First-principles data

Formula	Symmetry	Theory	Result
Cu₂ZnICl₃	Cm, monoclinic	PBEsol	maximum zone-centre vibrational frequency of the computational cell 266.1 cm⁻¹; E_mix (ref. Cu₂ZnI₄ and Cu₂ZnCl₄, both P4̄2m) 8.636 meV atom⁻¹
CaAlSi	P4/nmm, tetragonal	N12	DOS near E_F (about ±0.2 eV) 0.612 states/eV per atom; VRH shear modulus G 41.06 GPa; Young's modulus (Voigt–Reuss–Hill average) 100.8 GPa; C11 106.5 GPa; C12 40.03 GPa; C13 38.47 GPa